Crystal; Symmetry; Theory; Atomic volume [Å3/atom]
Co4Fe; R-3m, no. 166; EAM (force field); 11.2